Q: What does r²SCAN give for an O atom (bonded to 2 In and 1 Ga; to 3 In and 1 Ga without the defect; 3.71 Å from the defect) at interstitial H (charge -1; as a hydroxyl; nearest metals In at 2.5 Å, In at 2.5 Å, In at 2.6 Å, Zn at 2.9 Å and Ga at 3.1 Å) in amorphous form of InGaZnO4 (remark: not checked against measurements; a learned potential made the glass; metals trap two of the electrons, and in HSE06 such forms are almost never as stable as charge +1; includes a lasting rearrangement of the glass; without the cell's charged background, about 0.2 eV higher per unit of positive charge; with the core hole its sign may differ)?
A: The initial-state contribution to the O 1s binding energy shift from the average over O atoms in the defect-free film is -0.57 eV and the O 1s binding energy shift in the initial-state approximation, relative to the same atom without the defect is -0.69 eV.